Calculated properties

r2SCAN+rVV10 gives CsIn3Sb2Te2 [I-4m2, no. 119] a volume of 37.3 Å³/atom.
r2SCAN predicts that Ac2Te3S2 [C2, no. 5] has a volume of 35.7 Å³/atom.
r2SCAN gives Mn5FeBi3Sb3 [R3, no. 146] a volume of 22.5 Å³/atom.
r2SCAN gives PtAu4 [R-3m, no. 166] a volume of 17.0 Å³/atom.
r2SCAN predicts that Ti3MoN4 [P63/mmc, no. 194] has a volume of 9.7 Å³/atom.
r2SCAN gives Ba2InAsO6 [Fm-3m, no. 225] a volume of 13.2 Å³/atom.
r2SCAN+rVV10 gives TmS [Fm-3m, no. 225] a volume of 19.5 Å³/atom.
r2SCAN gives BeGa2GeN4 [I-42m, no. 121] a volume of 10.3 Å³/atom.